Simulation summary

Sc$_4$ZnMgO$_8$ [#216] / SevenNet-l3i5 (machine-learned potential) / bulk modulus 141 GPa
SnPb$_3$O [#221] / PBEsol / bulk modulus 61 GPa